CuLi₆B₄O₁₀ [P1] | PBEsol | largest on-site spin moment 0.605 Bohr magnetons
VZr₂Se₆ [R3̄], nanosheet, N = 2 layers | HSE06+D3(BJ) | largest on-site spin moment 1.168 Bohr magnetons
VMg₂Br₆ [C2/m], nanosheet, N = 2 layers | r2SCAN | largest on-site spin moment 2.664 Bohr magnetons
nickel gallate [I4₁/amd] | HSE06 | largest on-site spin moment 1.753 Bohr magnetons
LiGdO2 [Pnma], (001) surface, 7.9 Å film | r2SCAN | largest on-site spin moment 6.757 Bohr magnetons
Ga₆N₂P₃As [P3m1], neutral P vacancy (site 1 of 3), 36-site supercell | PBEsol+D3(BJ) | largest on-site spin moment 0.191 Bohr magnetons
SmOBr [P4/nmm] | HSE06 | largest on-site spin moment 4.883 Bohr magnetons
Nd₂LiO₃H [Immm] | SCAN+rVV10 | largest on-site spin moment 2.631 Bohr magnetons
VAu₂BaSe₄ [I222], (0 1 0)-oriented surface, t_film = 7.8 Å | BEEF-vdW | largest on-site spin moment 1.087 Bohr magnetons
MnIn₂TeO₈ [Cmmm] | PBEsol+SOC | largest on-site spin moment 2.727 Bohr magnetons | largest magnitude of the atomic orbital moment μL 0.021 Bohr magnetons
melilite-type V₂CoK₂O₇ | vdW-DF2 | largest on-site spin moment 2.534 Bohr magnetons
HfSn₂SiO₆ [R3], neutral Sn interstitial, 40-site supercell | r²SCAN+rVV10 | largest on-site spin moment 0.406 Bohr magnetons
NiY₂F₈ [C2/m] | r²SCAN+rVV10 | largest on-site spin moment 1.752 Bohr magnetons
MnRbCsI₆ [F4̄3m] | r²SCAN+rVV10 | largest on-site spin moment 3.682 Bohr magnetons
NpLi₄O₅ [I4/m] | HISS | largest on-site spin moment 0.944 Bohr magnetons
Ba2NiF6, (0001) film, about 9 Å thick (on the ordered crystal's own axes), with Sr for the outermost Ba | rVV10 | largest on-site spin moment 1.657 Bohr magnetons
Cs2MnF5 [P4/mmm] | r²SCAN+rVV10 (remark: not the ground state) | largest on-site spin moment 3.434 Bohr magnetons
Sb13SeTe21 [R3] | LDA (remark: doubtful: the moment doesn't fit the electron count, so bands are partly filled on this k-mesh) | largest on-site spin moment 0.081 Bohr magnetons
calcium titanate-type magnesium aluminate, substitutional C impurity at the O site (next to 3 Al), C doping level: 6.25% | r2SCAN (remark: doubtful: two programs disagree under PBEsol) | largest on-site spin moment 1.049 Bohr magnetons
MoVTe4 [P-3m1] | rVV10 (remark: doubtful: the moment doesn't fit the electron count, so bands are partly filled on this k-mesh) | largest on-site spin moment 1.032 Bohr magnetons
Cr₃TiTe₈ [R3̄m], nanosheet, 1L | HSE06 | largest on-site spin moment 3.220 Bohr magnetons
Cu₄Ag₂Ni [I4mm], (1 0 0)-oriented surface, t_film = 4.1 Å | PBEsol | largest on-site spin moment 0.593 Bohr magnetons
ScInMnSe3 [Cmcm], (110) surface, 11.1 Å film | HISS (remark: not the ground state) | largest on-site spin moment 4.405 Bohr magnetons
Cu₃SrO₄ [Cmmm] | r2SCAN | largest on-site spin moment 0.573 Bohr magnetons